Q: What does r2SCAN on an unrelaxed geometry taken from a crystal give for gaseous Mo(C12H10N3)2(NtBu)2 (C12H10N3 has SMILES c1ccc(N=N[N-]c2ccccc2)cc1) (from the crystal with space group P21/c, 4 formula units per primitive cell)?
A: The energy of the S = 1 state relative to the S = 0 state is 193 kJ/mol.